Computed values

* L12 Rh3Ta, point defect Ru_Ta, 1-in-8 replacement: r2SCAN meta-GGA lattice constant a 3.857 Å, mean distance from the doped site to its 12 nearest neighbours 2.700 Å, change in volume per atom -0.523 %
* NbRuAu (Cmcm): r2SCAN meta-GGA lattice constant a 3.088 Å, lattice constant b 14.44 Å, lattice constant c 4.390 Å